Calculations on a (100)-oriented slab of Ca2AgIn (about 10 Å thick ({110} on the underlying cubic axes), with La for the outermost Ca) with vdW-DF2 (remark: doubtful) yield an electronic density of states near the Fermi level (within about 0.2 eV) of 0.779 states/eV per atom.
With r2SCAN, we obtain for a (001)-oriented slab of ZnInGa (about 12 Å thick (on the ordered crystal's own axes), with Pb for the outermost Ga) an electronic density of states near the Fermi level (within about 0.2 eV) of 0.363 states/eV per atom.
Calculations on CeAgSi2 (Cmcm) with HSE06 yield an electronic density of states near the Fermi level (within about 0.2 eV) of 0.193 states/eV per atom, a spin polarization near E_F of -0.69 % and a largest local magnetic moment (spin contribution) of 0.952 μB.
With LDA, we obtain for the MgZr2Sn(100) surface (I4/mmm) (8.6 Å film) an electronic density of states near the Fermi level (within about 0.2 eV) of 0.941 states/eV per atom.